Computed values

When Fe3Ta2V (R-3m) is calculated with PBEsol+DMFT, the calculated band gap is 0.00 eV. When AlMgNi2 (P4/mmm) is calculated with HSE06, the calculated band gap is 0.00 eV. When Ni3Pb4 (R-3m) is calculated with mBEEF, the calculated band gap is 0.00 eV. When NbMoW4CN5 (Pm) is calculated with optB88-vdW, the calculated band gap is 0.00 eV. When HfO16Ti7 (P1) (-1% strain applied along the [001] axis) is calculated with PBEsol, the calculated band gap is 2.39 eV. When CoMnV6 (Cmmm) (ε_biax = +0.75% in the (010) plane) is calculated with r2SCAN+rVV10, the calculated band gap is 0.00 eV. We ran HSE06 on 4H-SZn (P63mc) (ε_biax = +0.5% in the (11-20) plane) and found that its calculated band gap is 3.31 eV. As measured, unstrained SZn (4H, P63mc) has a band gap of 3.85 eV. When Ga2Mo (P6222) (ε_biax = +0.75% in the (0001) plane) is calculated with r2SCAN, the calculated band gap is 0.00 eV.